La2FeAlO6 (R-3), +1.5% biaxial strain in the (0001) plane; BLYP+U (remark: not the ground state); maximum atom-resolved spin moment: 4.306 Bohr magnetons
ferric niobate (Cmmm, No. 65), -1% biaxial strain in the (001) plane; DFT (PBEsol) (remark: not the ground state); maximum atom-resolved spin moment: 3.723 Bohr magnetons; elastic strain energy: 2.352 meV atom⁻¹; average of the two in-plane principal stresses (tension taken as positive): -3.398 GPa
magnesium thiochromite (Fd-3m, No. 227), on the lattice of CdCr2S4; DFT (PBEsol); maximum atom-resolved spin moment: 2.904 Bohr magnetons
VWO$_5$ (Pmn2$_1$, No. 31), spins ferromagnetic; PBE+U; maximum atom-resolved spin moment: 1.013 Bohr magnetons
Li$_3$V$_3$TiO$_8$ (P2$_1$/c, No. 14); PBE+U; maximum atom-resolved spin moment: 1.840 Bohr magnetons
YTlNi$_6$O$_8$ (Pm-3, No. 200); PBE+U; maximum atom-resolved spin moment: 1.550 Bohr magnetons
AgCrP$_2$Se$_6$ (C2, No. 5); DFT-LDA; maximum atom-resolved spin moment: 2.806 Bohr magnetons
Cr2O3 (R-3c), +2% biaxial strain in the (10-10) plane; PBE+U; maximum atom-resolved spin moment: 2.818 Bohr magnetons [observed: unstrained Cr2O3 (R-3c): ordered moment 2.8 μB (for Cr, 4.2 K)]
BaSrRu$_2$O$_6$ (Imm2, No. 44), -2% biaxial strain in the (001) plane; HSE06 hybrid DFT; maximum atom-resolved spin moment: 1.078 Bohr magnetons
O3-potassium chromium disulfide, -3.6% biaxial strain in the (0001) plane; B3LYP; maximum atom-resolved spin moment: 2.833 Bohr magnetons [observed: unstrained KCrS2 (R-3m): ordered moment 3.04 μB (for Cr, powder neutron diffraction)]
Ba3Ru2SnO9 (Cmmm); HSEsol; maximum atom-resolved spin moment: 1.168 Bohr magnetons
NaCrRhO4 (Imma); r2SCAN meta-GGA; maximum atom-resolved spin moment: 2.770 Bohr magnetons